First-principles data

Within PBEsol, KAcSnPbSe4 [I-4m2] (remark: doubtful: the cell and its end members may not have kept one structure) is found to have a KAcPb2Se4–KAcSn2Se4 mixing energy (I4/mmm endmembers as reference) of 0.295 meV atom⁻¹.